Simulation summary

* PtLaGeSi(010) surface (space group P21/m, #11), 13.0 Å thick: HSE06 near-Fermi-level density of states (DOS, window half-width ≈ 0.2 eV) 0.339 states/eV per atom
* NbLaPO(100) surface (space group P4/nmm, #129), 8.0 Å thick: PBEsol near-Fermi-level density of states (DOS, window half-width ≈ 0.2 eV) 0.594 states/eV per atom
* Ni2AuCu (space group P4mm), (110) surface, 3.8 Å film: HSE06 near-Fermi-level density of states (DOS, window half-width ≈ 0.2 eV) 0.216 states/eV per atom, spin polarisation near the Fermi level 0.62 %, max. atomic spin moment ms 1.036 Bohr magnetons
* Nb5Te4(101) surface (space group I4/m, #87), 13.7 Å thick: r2SCAN+SOC near-Fermi-level density of states (DOS, window half-width ≈ 0.2 eV) 0.542 states/eV per atom
* L21 InCu2Gd(110) surface, 9.3 Å thick: r2SCAN near-Fermi-level density of states (DOS, window half-width ≈ 0.2 eV) 0.566 states/eV per atom, spin polarisation near the Fermi level -1.83 %, max. atomic spin moment ms 6.895 Bohr magnetons
* AlPt6Y2(001) surface (space group C2/m, #12), 18.0 Å thick: r2SCAN near-Fermi-level density of states (DOS, window half-width ≈ 0.2 eV) 0.434 states/eV per atom
* ZnSc3Mg (space group Cmcm, #63): r2SCAN near-Fermi-level density of states (DOS, window half-width ≈ 0.2 eV) 0.946 states/eV per atom
* Cu2PtFe (space group I-4m2, #119): r2SCAN near-Fermi-level density of states (DOS, window half-width ≈ 0.2 eV) 0.578 states/eV per atom, mean Fermi speed 3.420 10⁵ m/s, spin polarisation near the Fermi level -58.89 %, max. atomic spin moment ms 3.346 Bohr magnetons